Computed values

Task: estimate the r²SCAN+rVV10 result for Cu2HfSe3 [C2/m] (temperature: 300).
Answer: lattice thermal conductivity along c at 300 K by the Boltzmann equation in r2SCAN 1.24 W/(m K)

Task: estimate the r²SCAN+rVV10 result for Ag2HgSnTe4 [I-4].
Answer: volume 33 Å³/atom

Q: What does DFT (r2SCAN) give for BeAl2GeN4 [I-42m]?
A: The electronic permittivity by r2SCAN is 4.57.

Q: What does r²SCAN+rVV10 give for the tetragonal MgBe4Se5 (130) surface [I-4]?
A: The surface energy is 0.8 J/m2.

Q: What does DFT (r2SCAN) give for the (11-22) surface of Mn3N [P6322]?
A: The surface energy is 1.6 J/m2.

Q: What does DFT (r2SCAN) give for monoclinic TlSb3S5 [P2_1/c]?
A: The electronic permittivity is 9.98.

Task: estimate the DFT (r2SCAN) result for trigonal Ca2LuSe2S [P-3m1].
Answer: contrast of the reflectance between polarisations at 633 nm 8 points, mean ε2 of the transitions between bands from 800 to 2500 nm 7.6, mean absorption of a small sphere in water from 700 to 1350 nm 33.2 μm² per μm³ and mean absorption of a small sphere in water from 400 to 700 nm 4.8 μm² per μm³

Q: What does DFT (r2SCAN) give for triclinic LaMg5Sb9Se9S11 [P1]?
A: The net magnetic moment is 0.0 μB/atom.

Q: What does phonons alone in r²SCAN, at 300 K give for rhombohedral Sc3Mg7N2 [R-3m]?
A: The mean free path of electrons at 300 K in r2SCAN is 15.3 nm.

Q: What does DFT (r2SCAN) give for cubic Sc3O4 [Fd-3m]?
A: The bulk modulus is 170 GPa.

Task: estimate the Boltzmann equation in r²SCAN result for rhombohedral CaHfO3 [R-3] (temperature: 300).
Answer: mean lattice thermal conductivity in r2SCAN at 300 K 9.7 W/(m K), lattice thermal conductivity in its worst direction at 300 K by the Boltzmann equation in r2SCAN 8.02 W/(m K), ratio of the best direction's lattice thermal conductivity to the worst's at 300 K by the Boltzmann equation in r2SCAN 1.31, mean width of the phonons, as a share of their frequency, at 300 K by the Boltzmann equation in r2SCAN 1.74 % and share of the lattice thermal conductivity that is tunnelling between modes at 300 K by the Boltzmann equation in r2SCAN 3.01 %

Task: estimate the DFT (r2SCAN) result for the triclinic Na2CaMg3Al2S8 (2-30) surface [P1] (remark: perhaps lowered by a distortion).
Answer: surface energy 0.5 J/m2

Q: What does DFT (r2SCAN) give for the monoclinic Sc3Se2S2 (201) surface [C2/m]?
A: The work function is 4.1 eV.

Q: What does DD-RSH-CAM give for Si?
A: The calculated excess of the least direct gap over the band gap by DD-RSH-CAM is 2.17 eV.

Q: What does hybrid DFT (HSE06) give for monoclinic Al2Nb2O7 [C2/m]?
A: The volume is 11 Å³/atom.

Q: What does hybrid DFT (HSE06) give for hexagonal BaBi [P-62m]?
A: The calculated least direct gap is 0.88 eV.

Q: What does r²SCAN with the gap of HSE06, with independent particles give for triclinic Y2AlTeSeBr3Cl2 [P-1]?
A: The film's extinction coefficient k at 193 nm is 1.25 and the film's refractive index n at 193 nm is 2.19.

Task: estimate the r²SCAN+U result for tetragonal MnCrVO6 [P-42_1m].
Answer: formation energy -2.1 eV/atom

Task: estimate the r²SCAN+U result for Ruddlesden–Popper Sr3V2O7 [I4/mmm].
Answer: density 5.24 g/cm³ and energy above competing phases 7 meV/atom

Task: estimate the DFT (r2SCAN) result for cubic Zr3Pd3Sb4 [I-43d].
Answer: electronic permittivity 29.23, lowest optical vibration at Γ 73 cm⁻¹ and highest vibration at Γ, with the longitudinal shift 234 cm⁻¹

Task: estimate the DFT (r2SCAN) result for rhombohedral Li4ZnGa2 [R-3m].
Answer: shear modulus 37 GPa and Young's modulus 86 GPa

Task: estimate the r²SCAN+U result for YBiNi2O7 [Imma].
Answer: density 7.15 g/cm³, energy above competing phases 145 meV/atom and states at Fermi level 0.27 per eV per atom

Q: What does DFT (r2SCAN) give for Ge3Te5S [Cc]?
A: The formation energy is -0.1 eV/atom.

Q: What does DFT (r2SCAN) give for hexagonal CeFeCoNi3 [P-6m2]?
A: The calculated band gap is 0.0 eV.